In8Ga3N11 (space group P2_1, No. 4) was studied in DFT-r2SCAN, where its optical dielectric constant calculated with r2SCAN equals 7.73.